DFT results

Q: What does DFT (LDA) give for Ge3Sn3N8 (R3)?
A: The conduction-band effective mass is 0.13 mₑ.